Computed values

Crystal	Symmetry	Case	Method	Remark	Result
W2IrPt	I4/mmm, tetragonal	-	PBEsol	-	formation energy from the elements -0.3 eV atom⁻¹
La2O2Se	P-3m1	at 0.5 GPa	PBEsol	-	calculated electronic band gap 2.4 eV
YPdZn	Cmcm	-	HISS	-	density of electronic states g(E) within roughly 0.2 eV on either side of the Fermi level 0.428 states/eV per atom
21R-SiC	R3m	+3.6% uniaxial strain along [1-100], other dimensions held	r2SCAN	-	E(ε) − E(0) 20.73 meV atom⁻¹; longitudinal stress in uniaxial tension (+) or compression (−) 17.39 GPa
WPtGe	P4/nmm, tetragonal	-	PBEsol	without LO-TO splitting	highest phonon wavenumber at q = 0 (without LO–TO splitting) 192 1/cm
η-Ti3N2	R-3m	-	HISS	-	bulk modulus B 256 GPa
Ga5Al3N7P	P3m1, trigonal	-	mBEEF	doubtful: it includes the strain energy of another functional's geometry	formation energy from the elements -0.8 eV atom⁻¹
Ca4Sn2SeS7	Pm, monoclinic	-	MACE-MPA-0 (machine-learned potential)	without LO-TO splitting	highest phonon wavenumber at q = 0 (without LO–TO splitting) 301 1/cm